DFT results

formula & space group & case & theory & remark & result \\
\hline
Ni & - & $\mathrm{Au_{Ni}}$ center & RPBE & this method missed its lab check & ΔE$_f$ at a hydrostatic volume change ΔV/V$_0$ = -1.5% 135 meV; ΔE$_f$ at a hydrostatic volume change ΔV/V$_0$ = +1.5% -128 meV; ΔE$_f$ at -2% biaxial strain in the (111) plane 268 meV; ΔE$_f$ at +2% biaxial strain in the (111) plane -235 meV; ΔE$_f$ at -1% strain under uniaxial stress along [100] 26 meV; ΔE$_f$ at +1% strain under uniaxial stress along [100] -25 meV \\
monoclinic ZrO$_2$ & P2$_1$/c & $\mathrm{H_{i}}$-$\mathrm{Mg_{Zr}}$ pair, most stable geometry for each charge state & HSE06 & the pair may not be bound; not checked against measurements & variation in defect formation energy with Fermi level at the top of the valence band, charge state -3, isotropic volume change of -1.5% 125 meV; variation in defect formation energy with Fermi level at the top of the valence band, charge state -3, isotropic volume change of +1.5% -70 meV; strain-induced shift in formation energy under +2% in-plane biaxial strain on (001), q = -3, E$_F$ = E$_{VBM}$ -332 meV; ΔE^f (q = -3, E$_F$ = E$_v$, σ ∥ [100], ε = -1%) 166 meV; ΔE^f (q = -3, E$_F$ = E$_v$, σ ∥ [100], ε = +1%) -155 meV \\
Pt & - & $\mathrm{Y_{Pt}}$ center & PBEsol & this method missed its lab check & ΔE$_f$ at a hydrostatic volume change ΔV/V$_0$ = -1.5% 190 meV; ΔE$_f$ at a hydrostatic volume change ΔV/V$_0$ = +1.5% -188 meV; ΔE$_f$ at -2% biaxial strain in the (111) plane 248 meV; ΔE$_f$ at +2% biaxial strain in the (111) plane -145 meV; ΔE$_f$ at -1% strain under uniaxial stress along [100] 22 meV; ΔE$_f$ at +1% strain under uniaxial stress along [100] -22 meV \\
theta-CuAl$_2$ & I4/mcm & $\mathrm{Mg_{Al}}$ center & PBEsol & not checked against measurements & ΔE$_f$ at a hydrostatic volume change ΔV/V$_0$ = -1.5% 38 meV; ΔE$_f$ at a hydrostatic volume change ΔV/V$_0$ = +1.5% -38 meV; ΔE$_f$ at -2% biaxial strain in the (001) plane 85 meV; ΔE$_f$ at +2% biaxial strain in the (001) plane -103 meV; ΔE$_f$ at -1% strain under uniaxial stress along [100] 14 meV; ΔE$_f$ at +1% strain under uniaxial stress along [100] -17 meV \\
Si & - & $\mathrm{F_{i}}$-$\mathrm{Sb_{Si}}$ pair, most stable geometry for each charge state & HSE06 & the pair may not be bound & variation in defect formation energy with Fermi level at the top of the valence band, charge state +2, isotropic volume change of -1.5% 238 meV; variation in defect formation energy with Fermi level at the top of the valence band, charge state +2, isotropic volume change of +1.5% -231 meV; strain-induced change in formation energy of the defect in charge state +2 with the Fermi level at the valence band maximum, most favourable orientation, (001) biaxial strain of -2% 575 meV; strain-induced change in formation energy of the defect in charge state +2 with the Fermi level at the valence band maximum, most favourable orientation, (001) biaxial strain of +2% -61 meV; change in defect formation energy at -1% strain under uniaxial stress along [110] for charge state +2, most favorable orientation, Fermi level at the VBM 195 meV; change in defect formation energy at +1% strain under uniaxial stress along [110] for charge state +2, most favorable orientation, Fermi level at the VBM -58 meV \\
zinc-blende GaP & F-43m & W on Ga's site, in its lowest form at each charge & HSE06 & not checked against measurements & variation in defect formation energy with Fermi level at the top of the valence band, charge state +1, isotropic volume change of -1.5% 38 meV; variation in defect formation energy with Fermi level at the top of the valence band, charge state +1, isotropic volume change of +1.5% -35 meV; strain-induced change in formation energy of the defect in charge state +1 with the Fermi level at the valence band maximum, most favourable orientation, (001) biaxial strain of -2% 128 meV; strain-induced change in formation energy of the defect in charge state +1 with the Fermi level at the valence band maximum, most favourable orientation, (001) biaxial strain of +2% 76 meV; change in defect formation energy at -1% strain under uniaxial stress along [110] for charge state +1, most favorable orientation, Fermi level at the VBM 72 meV; change in defect formation energy at +1% strain under uniaxial stress along [110] for charge state +1, most favorable orientation, Fermi level at the VBM 19 meV \\
cubic BAs & F-43m & vacancy of As, in its lowest form at each charge & HSE06 & the same atoms are lower as another defect; not checked against measurements & ΔE$_f$ (q = 0) at a hydrostatic volume change ΔV/V$_0$ = -1.5% -40 meV; ΔE$_f$ (q = 0) at a hydrostatic volume change ΔV/V$_0$ = +1.5% 23 meV; ΔE$_f$ at -2% biaxial strain in the (001) plane, lowest-energy defect orientation, q = 0 -204 meV; ΔE$_f$ at +2% biaxial strain in the (001) plane, lowest-energy defect orientation, q = 0 -40 meV; formation energy at -1% strain under [110] uniaxial stress relative to the unstrained crystal, charge state 0, energetically most favourable orientation -51 meV; formation energy at +1% strain under [110] uniaxial stress relative to the unstrained crystal, charge state 0, energetically most favourable orientation -35 meV \\
beta-Si$_3$N$_4$ & - & $\mathrm{Sb_{N}}$ center, most stable geometry for each charge state & HSE06 & not checked against measurements & ΔE$_f$ (q = 0) at a hydrostatic volume change ΔV/V$_0$ = -1.5% 368 meV; ΔE$_f$ (q = 0) at a hydrostatic volume change ΔV/V$_0$ = +1.5% -373 meV; strain-induced shift in formation energy under -2% in-plane biaxial strain on (001), charge state q = 0 709 meV; strain-induced shift in formation energy under +2% in-plane biaxial strain on (001), charge state q = 0 -761 meV; formation energy at -1% strain under [100] uniaxial stress relative to the unstrained crystal, charge state 0, energetically most favourable orientation -105 meV; formation energy at +1% strain under [100] uniaxial stress relative to the unstrained crystal, charge state 0, energetically most favourable orientation -285 meV \\
rutile GeO$_2$ & - & $\mathrm{F_{O}}$-$\mathrm{As_{Ge}}$ pair, most stable geometry for each charge state & HSE06 & the pair may not be bound; not checked against measurements & variation in defect formation energy with Fermi level at the top of the valence band, charge state +2, isotropic volume change of -1.5% 59 meV; variation in defect formation energy with Fermi level at the top of the valence band, charge state +2, isotropic volume change of +1.5% -67 meV; strain-induced shift in formation energy under -2% in-plane biaxial strain on (001), q = +2, E$_F$ = E$_{VBM}$ 108 meV; strain-induced shift in formation energy under +2% in-plane biaxial strain on (001), q = +2, E$_F$ = E$_{VBM}$ -242 meV; ΔE^f (q = +2, E$_F$ = E$_v$, σ ∥ [100], ε = -1%) 8 meV; ΔE^f (q = +2, E$_F$ = E$_v$, σ ∥ [100], ε = +1%) -39 meV \\
baddeleyite-type HfO$_2$ & - & $\mathrm{H_{i}}$-$\mathrm{v_{O}}$ pair, most stable geometry for each charge state & HSE06 & the supercell may bias an open shell's anisotropy; not checked against measurements & variation in defect formation energy with Fermi level at the top of the valence band, charge state -2, isotropic volume change of -1.5% 69 meV; variation in defect formation energy with Fermi level at the top of the valence band, charge state -2, isotropic volume change of +1.5% -30 meV; strain-induced shift in formation energy under -2% in-plane biaxial strain on (001), q = -2, E$_F$ = E$_{VBM}$ 330 meV; strain-induced shift in formation energy under +2% in-plane biaxial strain on (001), q = -2, E$_F$ = E$_{VBM}$ -283 meV; ΔE^f (q = -2, E$_F$ = E$_v$, σ ∥ [100], ε = -1%) 108 meV; ΔE^f (q = -2, E$_F$ = E$_v$, σ ∥ [100], ε = +1%) -103 meV \\
alpha-quartz SiO$_2$ & - & $\mathrm{Bi_{Si}}$ center, most stable geometry for each charge state & HSE06 & the supercell may bias an open shell's anisotropy; not checked against measurements & ΔE$_f$ (q = 0) at a hydrostatic volume change ΔV/V$_0$ = -1.5% 65 meV; ΔE$_f$ (q = 0) at a hydrostatic volume change ΔV/V$_0$ = +1.5% -60 meV; strain-induced shift in formation energy under -2% in-plane biaxial strain on (001), charge state q = 0 135 meV; formation energy at -1% strain under [100] uniaxial stress relative to the unstrained crystal, charge state 0, energetically most favourable orientation -8 meV; formation energy at +1% strain under [100] uniaxial stress relative to the unstrained crystal, charge state 0, energetically most favourable orientation -64 meV \\
diamond-cubic Ge & Fd-3m & B on Ge's site next to interstitial H, in its lowest form at each charge & HSE06 & - & ΔE$_f$ (q = 0) at a hydrostatic volume change ΔV/V$_0$ = -1.5% -70 meV; ΔE$_f$ (q = 0) at a hydrostatic volume change ΔV/V$_0$ = +1.5% 67 meV; ΔE$_f$ at -2% biaxial strain in the (001) plane, lowest-energy defect orientation, q = 0 -128 meV; ΔE$_f$ at +2% biaxial strain in the (001) plane, lowest-energy defect orientation, q = 0 113 meV; formation energy at -1% strain under [110] uniaxial stress relative to the unstrained crystal, charge state 0, energetically most favourable orientation -49 meV; formation energy at +1% strain under [110] uniaxial stress relative to the unstrained crystal, charge state 0, energetically most favourable orientation 9 meV \\
GaN & - & $\mathrm{Na_{Ga}}$ center, most stable geometry for each charge state & HSE06 & not checked against measurements & variation in defect formation energy with Fermi level at the top of the valence band, charge state -1, isotropic volume change of -1.5% 158 meV; variation in defect formation energy with Fermi level at the top of the valence band, charge state -1, isotropic volume change of +1.5% -160 meV; strain-induced shift in formation energy under -2% in-plane biaxial strain on (001), q = -1, E$_F$ = E$_{VBM}$ 231 meV; strain-induced shift in formation energy under +2% in-plane biaxial strain on (001), q = -1, E$_F$ = E$_{VBM}$ -448 meV; change in defect formation energy at -1% strain under uniaxial stress along [100] for charge state -1, most favorable orientation, Fermi level at the VBM -4 meV; change in defect formation energy at +1% strain under uniaxial stress along [100] for charge state -1, most favorable orientation, Fermi level at the VBM -102 meV \\
InGaZnO$_4$ & P2/m & $\mathrm{Sn_{Ga}}$-$\mathrm{N_{O}}$ pair, cations ordered, energetically most favourable configuration at each charge & HSE06 & not checked against measurements & ΔE$_f$ (q = 0) at a hydrostatic volume change ΔV/V$_0$ = -1.5% 154 meV; ΔE$_f$ (q = 0) at a hydrostatic volume change ΔV/V$_0$ = +1.5% -149 meV; strain-induced shift in formation energy under -2% in-plane biaxial strain on (001), charge state q = 0 102 meV; strain-induced shift in formation energy under +2% in-plane biaxial strain on (001), charge state q = 0 -34 meV; change in defect formation energy at -1% strain under uniaxial stress along [100], charge state 0 5 meV; change in defect formation energy at +1% strain under uniaxial stress along [100], charge state 0 -3 meV \\
HfZrO$_4$ & Pc & $\mathrm{Rh_{Hf}}$ center, ordered alloy, lowest-energy configuration for each charge state & HSE06 & not checked against measurements & variation in defect formation energy with Fermi level at the top of the valence band, charge state -1, isotropic volume change of -1.5% 20 meV; variation in defect formation energy with Fermi level at the top of the valence band, charge state -1, isotropic volume change of +1.5% -26 meV; strain-induced shift in formation energy under -2% in-plane biaxial strain on (001), q = -1, E$_F$ = E$_{VBM}$ -48 meV; strain-induced shift in formation energy under +2% in-plane biaxial strain on (001), q = -1, E$_F$ = E$_{VBM}$ -40 meV; ΔE^f (q = -1, E$_F$ = E$_v$, σ ∥ [100], ε = -1%) -7 meV; ΔE^f (q = -1, E$_F$ = E$_v$, σ ∥ [100], ε = +1%) -6 meV \\
alpha-Al$_2$O$_3$ & - & $\mathrm{Be_{Al}}$ center, most stable geometry for each charge state & HSE06 & the supercell may bias an open shell's anisotropy; not checked against measurements & variation in defect formation energy with Fermi level at the top of the valence band, charge state +1, isotropic volume change of -1.5% 36 meV; variation in defect formation energy with Fermi level at the top of the valence band, charge state +1, isotropic volume change of +1.5% -43 meV; strain-induced shift in formation energy under -2% in-plane biaxial strain on (001), q = +1, E$_F$ = E$_{VBM}$ -44 meV; strain-induced shift in formation energy under +2% in-plane biaxial strain on (001), q = +1, E$_F$ = E$_{VBM}$ 180 meV; change in defect formation energy at -1% strain under uniaxial stress along [100] for charge state +1, most favorable orientation, Fermi level at the VBM -8 meV; change in defect formation energy at +1% strain under uniaxial stress along [100] for charge state +1, most favorable orientation, Fermi level at the VBM 28 meV \\
zinc-blende SiC & - & $\mathrm{P_{Si}}$-$\mathrm{B_{C}}$ pair, most stable geometry for each charge state & HSE06 & not checked against measurements & variation in defect formation energy with Fermi level at the top of the valence band, charge state +1, isotropic volume change of -1.5% 48 meV; variation in defect formation energy with Fermi level at the top of the valence band, charge state +1, isotropic volume change of +1.5% -48 meV; strain-induced change in formation energy of the defect in charge state +1 with the Fermi level at the valence band maximum, most favourable orientation, (001) biaxial strain of -2% 62 meV; strain-induced change in formation energy of the defect in charge state +1 with the Fermi level at the valence band maximum, most favourable orientation, (001) biaxial strain of +2% -14 meV; change in defect formation energy at -1% strain under uniaxial stress along [110] for charge state +1, most favorable orientation, Fermi level at the VBM 19 meV; change in defect formation energy at +1% strain under uniaxial stress along [110] for charge state +1, most favorable orientation, Fermi level at the VBM 0 meV \\
cubic Y2O3 & Ia-3 & Hf on Y's site, in its lowest form at each charge & HSE06 & the supercell may bias an open shell's anisotropy; not checked against measurements & ΔE$_f$ (q = 0) at a hydrostatic volume change ΔV/V$_0$ = -1.5% -70 meV; ΔE$_f$ (q = 0) at a hydrostatic volume change ΔV/V$_0$ = +1.5% 66 meV; ΔE$_f$ at -2% biaxial strain in the (001) plane, lowest-energy defect orientation, q = 0 -91 meV; ΔE$_f$ at +2% biaxial strain in the (001) plane, lowest-energy defect orientation, q = 0 92 meV; formation energy at -1% strain under [110] uniaxial stress relative to the unstrained crystal, charge state 0, energetically most favourable orientation -40 meV; formation energy at +1% strain under [110] uniaxial stress relative to the unstrained crystal, charge state 0, energetically most favourable orientation -2 meV \\
L12 Al3Sc & Pm-3m & Rh on Al's site & PBEsol & not checked against measurements & ΔE$_f$ at a hydrostatic volume change ΔV/V$_0$ = -1.5% -26 meV; ΔE$_f$ at a hydrostatic volume change ΔV/V$_0$ = +1.5% 27 meV; change in defect formation energy at -2% biaxial strain in the (001) plane, most favorable orientation -89 meV; change in defect formation energy at +2% biaxial strain in the (001) plane, most favorable orientation -3 meV; formation energy at -1% strain under [100] uniaxial stress relative to the unstrained crystal, energetically most favourable orientation -34 meV; formation energy at +1% strain under [100] uniaxial stress relative to the unstrained crystal, energetically most favourable orientation 0 meV \\
Cu & - & $\mathrm{Au_{Cu}}$ center & PBEsol & this method missed its lab check & ΔE$_f$ at a hydrostatic volume change ΔV/V$_0$ = -1.5% 108 meV; ΔE$_f$ at a hydrostatic volume change ΔV/V$_0$ = +1.5% -101 meV; ΔE$_f$ at -2% biaxial strain in the (111) plane 198 meV; ΔE$_f$ at +2% biaxial strain in the (111) plane -161 meV; ΔE$_f$ at -1% strain under uniaxial stress along [100] 13 meV; ΔE$_f$ at +1% strain under uniaxial stress along [100] -12 meV \\
AlN & - & $\mathrm{v_{N}}$-$\mathrm{Ge_{Al}}$ pair, most stable geometry for each charge state & HSE06 & not checked against measurements & variation in defect formation energy with Fermi level at the top of the valence band, charge state +2, isotropic volume change of -1.5% 34 meV; variation in defect formation energy with Fermi level at the top of the valence band, charge state +2, isotropic volume change of +1.5% -43 meV; strain-induced shift in formation energy under -2% in-plane biaxial strain on (001), q = +2, E$_F$ = E$_{VBM}$ -341 meV; strain-induced shift in formation energy under +2% in-plane biaxial strain on (001), q = +2, E$_F$ = E$_{VBM}$ 258 meV; change in defect formation energy at -1% strain under uniaxial stress along [100] for charge state +2, most favorable orientation, Fermi level at the VBM -74 meV; change in defect formation energy at +1% strain under uniaxial stress along [100] for charge state +2, most favorable orientation, Fermi level at the VBM 41 meV \\
bcc Fe & Im-3m & $\mathrm{Mn_{Fe}}$ center & RPBE & this method missed its lab check & ΔE$_f$ at a hydrostatic volume change ΔV/V$_0$ = -1.5% 60 meV; ΔE$_f$ at a hydrostatic volume change ΔV/V$_0$ = +1.5% -67 meV; ΔE$_f$ at -2% biaxial strain in the (110) plane 98 meV; ΔE$_f$ at +2% biaxial strain in the (110) plane -88 meV; ΔE$_f$ at -1% strain under uniaxial stress along [100] 12 meV; ΔE$_f$ at +1% strain under uniaxial stress along [100] -13 meV \\
ZnO & - & $\mathrm{Cu_{Zn}}$ center, most stable geometry for each charge state & HSE06 & not checked against measurements & ΔE$_f$ (q = 0) at a hydrostatic volume change ΔV/V$_0$ = -1.5% -3 meV; ΔE$_f$ (q = 0) at a hydrostatic volume change ΔV/V$_0$ = +1.5% 2 meV; strain-induced shift in formation energy under -2% in-plane biaxial strain on (001), charge state q = 0 33 meV; strain-induced shift in formation energy under +2% in-plane biaxial strain on (001), charge state q = 0 -40 meV; formation energy at -1% strain under [100] uniaxial stress relative to the unstrained crystal, charge state 0, energetically most favourable orientation 3 meV; formation energy at +1% strain under [100] uniaxial stress relative to the unstrained crystal, charge state 0, energetically most favourable orientation -8 meV \\
TiN & - & $\mathrm{Sn_{Ti}}$ center & PBEsol & not checked against measurements & ΔE$_f$ at a hydrostatic volume change ΔV/V$_0$ = -1.5% 199 meV; ΔE$_f$ at a hydrostatic volume change ΔV/V$_0$ = +1.5% -195 meV; ΔE$_f$ at -2% biaxial strain in the (001) plane 421 meV; ΔE$_f$ at +2% biaxial strain in the (001) plane -420 meV; ΔE$_f$ at -1% strain under uniaxial stress along [100] 87 meV; ΔE$_f$ at +1% strain under uniaxial stress along [100] -88 meV \\
rock-salt TaC & Fm-3m & vacancy of C & PBEsol & not checked against measurements & ΔE$_f$ at a hydrostatic volume change ΔV/V$_0$ = -1.5% -55 meV; ΔE$_f$ at a hydrostatic volume change ΔV/V$_0$ = +1.5% 41 meV; ΔE$_f$ at -2% biaxial strain in the (001) plane -184 meV; ΔE$_f$ at +2% biaxial strain in the (001) plane 43 meV; ΔE$_f$ at -1% strain under uniaxial stress along [100] -30 meV; ΔE$_f$ at +1% strain under uniaxial stress along [100] 15 meV \\
AlAs & - & $\mathrm{v_{As}}$-$\mathrm{C_{As}}$ pair, most stable geometry for each charge state & HSE06 & not checked against measurements & variation in defect formation energy with Fermi level at the top of the valence band, charge state +2, isotropic volume change of -1.5% -92 meV; variation in defect formation energy with Fermi level at the top of the valence band, charge state +2, isotropic volume change of +1.5% 82 meV; strain-induced change in formation energy of the defect in charge state +2 with the Fermi level at the valence band maximum, most favourable orientation, (001) biaxial strain of -2% -66 meV; strain-induced change in formation energy of the defect in charge state +2 with the Fermi level at the valence band maximum, most favourable orientation, (001) biaxial strain of +2% 259 meV; change in defect formation energy at -1% strain under uniaxial stress along [110] for charge state +2, most favorable orientation, Fermi level at the VBM 77 meV; change in defect formation energy at +1% strain under uniaxial stress along [110] for charge state +2, most favorable orientation, Fermi level at the VBM 46 meV \\
α-MoSi$_2$ & I4/mmm & $\mathrm{Ga_{Si}}$ center & PBEsol & not checked against measurements & ΔE$_f$ at a hydrostatic volume change ΔV/V$_0$ = -1.5% 44 meV; ΔE$_f$ at a hydrostatic volume change ΔV/V$_0$ = +1.5% -43 meV; ΔE$_f$ at -2% biaxial strain in the (001) plane -4 meV; ΔE$_f$ at +2% biaxial strain in the (001) plane 13 meV; ΔE$_f$ at -1% strain under uniaxial stress along [100] -5 meV; ΔE$_f$ at +1% strain under uniaxial stress along [100] -1 meV \\
anatase (TiO$_2$) & - & $\mathrm{Co_{Ti}}$ center, most stable geometry for each charge state & HSE06 & the supercell may bias an open shell's anisotropy; not checked against measurements & variation in defect formation energy with Fermi level at the top of the valence band, charge state -1, isotropic volume change of -1.5% 11 meV; strain-induced shift in formation energy under -2% in-plane biaxial strain on (001), q = -1, E$_F$ = E$_{VBM}$ 113 meV; change in defect formation energy at -1% strain under uniaxial stress along [100] for charge state -1, most favorable orientation, Fermi level at the VBM 8 meV \\
cuprite (Cu$_2$O) & - & $\mathrm{H_{i}}$-$\mathrm{Cl_{O}}$ pair, most stable geometry for each charge state & HSE06 & not checked against measurements & ΔE$_f$ (q = 0) at a hydrostatic volume change ΔV/V$_0$ = -1.5% 109 meV; ΔE$_f$ (q = 0) at a hydrostatic volume change ΔV/V$_0$ = +1.5% -122 meV; ΔE$_f$ at -2% biaxial strain in the (001) plane, lowest-energy defect orientation, q = 0 36 meV; ΔE$_f$ at +2% biaxial strain in the (001) plane, lowest-energy defect orientation, q = 0 -58 meV; formation energy at -1% strain under [110] uniaxial stress relative to the unstrained crystal, charge state 0, energetically most favourable orientation -32 meV; formation energy at +1% strain under [110] uniaxial stress relative to the unstrained crystal, charge state 0, energetically most favourable orientation -49 meV \\
monoclinic Ga$_2$O$_3$ & - & $\mathrm{H_{i}}$-$\mathrm{N_{O}}$ pair, most stable geometry for each charge state & HSE06 & not checked against measurements & ΔE$_f$ (q = 0) at a hydrostatic volume change ΔV/V$_0$ = -1.5% 53 meV; ΔE$_f$ (q = 0) at a hydrostatic volume change ΔV/V$_0$ = +1.5% -52 meV; strain-induced shift in formation energy under -2% in-plane biaxial strain on (001), charge state q = 0 65 meV; strain-induced shift in formation energy under +2% in-plane biaxial strain on (001), charge state q = 0 -66 meV; change in defect formation energy at -1% strain under uniaxial stress along [100], charge state 0 -5 meV; change in defect formation energy at +1% strain under uniaxial stress along [100], charge state 0 6 meV \\
NiSi$_2$ & Fm-3m & $\mathrm{Zr_{Ni}}$ center & PBEsol & not checked against measurements & ΔE$_f$ at a hydrostatic volume change ΔV/V$_0$ = -1.5% 285 meV; ΔE$_f$ at a hydrostatic volume change ΔV/V$_0$ = +1.5% -288 meV; ΔE$_f$ at -1% strain under uniaxial stress along [100] 33 meV; ΔE$_f$ at +1% strain under uniaxial stress along [100] -29 meV \\
diamond (C) & - & $\mathrm{v_{C}}$-$\mathrm{Al_{C}}$ pair, most stable geometry for each charge state & HSE06 & - & variation in defect formation energy with Fermi level at the top of the valence band, charge state -1, isotropic volume change of -1.5% 209 meV; variation in defect formation energy with Fermi level at the top of the valence band, charge state -1, isotropic volume change of +1.5% -212 meV; strain-induced change in formation energy of the defect in charge state -1 with the Fermi level at the valence band maximum, most favourable orientation, (001) biaxial strain of -2% 303 meV; strain-induced change in formation energy of the defect in charge state -1 with the Fermi level at the valence band maximum, most favourable orientation, (001) biaxial strain of +2% -788 meV; change in defect formation energy at -1% strain under uniaxial stress along [110] for charge state -1, most favorable orientation, Fermi level at the VBM -57 meV; change in defect formation energy at +1% strain under uniaxial stress along [110] for charge state -1, most favorable orientation, Fermi level at the VBM -313 meV \\